{"compound": "α-quartz germania", "space_group": "P3₁21, no. 152", "system": "Ti_Ge defect, charge 0, atom: O with 1 Ge at 1.74 Å and 1 Ti at 1.81 Å, 1.8 Å from the defect", "method": "r2SCAN", "net Bader charge on O in the ground state [e]": -1.19, "change in O Bader charge relative to the perfect crystal [e]": 0.07}
{"compound": "pristine β-Si₃N₄(0001)", "system": "surface Si atom (bonded to 3 N, and to N of the adsorbate; 0.4 Å below the adsorbate-free surface's top heavy atom) beside intact adsorbed NF3, adsorbed at a surface density of 0.67 × 10¹⁴ per cm²", "method": "PBEsol ΔSCF on r2SCAN+rVV10 geometries", "remark": "its lab check passed, but had no case like this; the surface is metastable, as it has a lower form; at best metastable, as a reacted form is lower", "Si 2p3/2 binding energy (referenced to the vacuum level of the adsorbate-free surface, calibrated to one measured line) [eV]": 107.30, "Si 2p3/2 binding energy shift relative to the substrate peak [eV]": 0.57}
{"compound": "amorphous In-Ga-Zn-O (In:Ga:Zn = 2:1:2)", "system": "O atom (bonded to 2 In and 1 Zn; 3.71 Å from the defect) at two interstitial H from a split H2 (charge 0; as one H on metal and a hydroxyl; the metals nearest to either H are Zn at 1.6 Å, In at 2.7 Å, In at 2.8 Å, Zn at 2.8 Å and In at 3.1 Å)", "method": "r2SCAN", "remark": "not checked against measurements; a learned potential made the glass; with the core hole its sign may differ", "initial-state O 1s core-level shift (CLS) from the mean O binding energy in the defect-free film [eV]": -1.05, "O 1s binding energy shift without final-state effects, relative to the same atom in the absence of the defect [eV]": -0.12}
{"compound": "near-interface O_i at the GaN(11̄00)/SiO₂ interface", "system": "0.5 Å into the amorphous SiO2 from interface 1, bonded to 2 Si at charge 0", "method": "HSE06", "remark": "one site in one model; the defect moves or rebonds away from this site", "spin-only total magnetic moment of the supercell, charge state 0 [μB]": 0.00, "length of the shortest bond formed by the O atom, with Si, charge state 0 [Å]": 1.619, "intrinsic atomic orbital (IAO) partial charge of O in charge state 0 [e]": -0.90}
{"compound": "additional O atom in a-TiB₂", "system": "no ZPVE, mean of per-cell values", "method": "PBEsol on rescaled r2SCAN geometries", "remark": "not checked against measurements; the glass itself settled at a site, which makes this unsure; the glass itself settled at a saddle, which makes this unsure; a most stable site has a host atom moved to another place, and a lower one may have been missed; an unconverged hop may be higher; a lower path may have been missed; for H in metallic glasses such barriers are mostly above the measured ones; a learned potential made the glass", "activation energy of the diffusion coefficient [eV]": 3.40}
{"compound": "Mn substituting for Ni at the coincidence interface of Si-terminated NiSi2(111) with O-terminated α-quartz SiO2(0001)", "system": "substituting on the most open Ni site, one solute atom per 0.88 nm², matched at 7:4 surface cells, rotated by 19.1°, SiO2 strained by 2.4% and 2.4%", "method": "r2SCAN", "remark": "not checked against measurements; an idealized interface, with no sites tried inside the SiO2; the partner has distorted", "impurity segregation energy with respect to a substitutional lattice site in bulk NiSi₂ (negative if bound) [eV]": 1.15}
{"compound": "O vacancy near the interface of an amorphous HfO₂ layer on a MoS₂ monolayer", "system": "5.0 Å from interface 2 on the amorphous HfO₂ side, site bound to 3 Hf, Fermi energy at the valence band edge of the MoS₂ monolayer, chemical potential from molecular O₂", "method": "HSE06+D3(BJ)", "remark": "one site in one model; not checked against measurements", "defect formation energy E_f for q = +1 [eV]": 4.05, "defect formation energy E_f for q = 0 [eV]": 6.84}
{"compound": "hydroxylated wurtzite ZnO(101̄0), with 3.0 terminal OH, 3.0 bridging OH and 3.0 H₂O per nm² of surface", "system": "surface O atom (bonded to H and Zn, and to B of the adsorbate; donating an H bond to O; level with the adsorbate-free surface's top heavy atom) beside the adsorbed product of the step O-H* + BCl3 → O-BCl2* + HCl, adsorbed at a surface density of 0.75 × 10¹⁴ per cm²", "method": "PBEsol ΔSCF on r2SCAN+rVV10 geometries", "remark": "its lab check passed, but had no case like this; the product may have lower forms", "O 1s binding energy (referenced to the vacuum level of the adsorbate-free surface, calibrated to one measured line) [eV]": 537.72, "O 1s binding energy shift relative to the substrate peak [eV]": 2.67}
{"compound": "hafnium disilicide (HfSi₂)", "space_group": "Cmcm, no. 63", "system": "self-supporting film (orientation (001), thickness 1.09 nm), 6-atomic-layer film with current flowing along [11̄0] at 300 K", "method": "PBEsol on rescaled r2SCAN geometries", "remark": "not checked against measurements", "ballistic conductance divided by width (Gb/W) [G₀/nm]": 3.96, "ballistic conductance per unit cross-sectional area [×10¹⁵ S/m²]": 0.283, "area-normalized ballistic conductance relative to bulk": 1.09, "conductivity relative to bulk at the same constant relaxation time": 1.21}
{"compound": "non-crystalline In-Ga oxide of metal composition In:Ga = 1:1", "system": "O atom (bonded to 1 In and 2 Ga; 2.67 Å from the defect) at an O vacancy (charge 0; the missing O was bonded to 1 In and 2 Ga; nearest metals In at 1.5 Å, Ga at 1.8 Å, Ga at 2.5 Å, Ga at 3.0 Å and Ga at 3.6 Å)", "method": "LAK on r2SCAN geometries", "remark": "such values missed their lab check; a learned potential made the glass", "C_Q (e²qQ/h) of ¹⁷O [MHz]": 5.56}
{"compound": "surface reaction AlCl₃* → AlCl₂* + Cl* over Al-terminated RuAl(100) with a preadsorbed Cl density of 5.6 per nm²", "system": "slab area 1.07 × 10⁻¹⁴ cm² per cell", "method": "r2SCAN+rVV10//rev-vdW-DF2", "remark": "the same calculation in rev-vdW-DF2 missed its lab check on clean surfaces' barriers; the saddle has no imaginary mode on a rigid slab; the search may have missed a lower arrangement of the layer; any barrier to entering the layer is left out", "energy of the activated complex relative to the reactant in the gas phase [eV]": -1.62}
{"compound": "a-SiO₂ terminated by OH at an areal density of 4.1 nm⁻²", "system": "band of the O-C stretch of CH3 bonded to O (mixed with the Si-O stretch of O bonded to C and Si; 3 modes per cell) at the reacting site after the step O-H* + Si(nPr)(OMe)3 → O-Si(OMe)3* + C3H8, computational cell 1.5 nm² in area", "method": "r2SCAN+rVV10", "remark": "not checked against measurements; one small patch, and a learned potential made the glass; the product may have lower forms", "infrared intensity per cell for polarization perpendicular to the surface [km/mol]": 210}
{"compound": "amorphous In-Ga-Zn-O (In:Ga:Zn = 1:1:2)", "system": "O atom (neighbours Ga at 1.91 Å (which has 4 O), Ga at 1.98 Å (4 O), In at 2.19 Å (5 O), In at 2.26 Å (6 O); 2.0 Å from the defect) at an O vacancy (charge +2; the missing O was bonded to 1 In and 2 Ga; nearest metals Ga at 1.8 Å, In at 2.4 Å, Ga at 2.7 Å, Ga at 3.2 Å and In at 3.6 Å)", "method": "r2SCAN with a full core hole", "remark": "such values missed their lab check; a learned potential made the glass", "O K-edge absorption onset shift relative to the same atom without the defect [eV]": 0.00, "E_centroid(with defect) − E_centroid(without defect) for the same atom's O K-edge absorption [eV]": 0.06}
{"compound": "aqueous-phase Ti–O bond scission via O-attack of NH₂OH on the TiO₂ model cluster Ti(OH)₃-OTi(OH)₃", "system": "extra explicit waters: 3, etchant: 1 M, path: new group binds to the metal first", "method": "LC-ωPBE-D3(BJ)/SMD//B3LYP-D4", "remark": "this method missed its lab check; the metal has fewer neighbors than in many solids, so may react far more easily than its film; the metal may hold too few waters; ωB97M-V's barriers on metals are below measured ones; forms with a further bridge, which can be much lower, were left out", "Δ‡G at 25 °C (greatest increase from the reactants or any preceding local minimum) [kJ mol⁻¹]": 32.2, "log10 of the Eyring rate constant per bond (s⁻¹) at 25 °C and 1 M etchant": 7.2}
{"compound": "third transition state in the aqueous cleavage of the Si-O bond of SiF3-OZr(OH)3 (a cluster model of a silicate of Zr) by acid hydrolysis with H3O⁺", "system": "3 further explicit waters, etchant at 1 mol/L, associative path; at this point: Si-O breaks", "method": "ωB97M-V/SMD//B3LYP-D4", "Wiberg bond order (WBO) of the silicon–oxygen bond to the leaving group": 0.15, "charge of the central Si in Knizia's intrinsic atomic orbital scheme [e]": 2.08, "IAO partial charge of the leaving oxygen atom [e]": -0.81}
{"compound": "GaAl3P4", "space_group": "P-43m", "system": "Au on Al's site, an ordered alloy", "method": "HSE06", "most positive stable charge [e]": 1, "minimum stable charge q_min [e]": -2}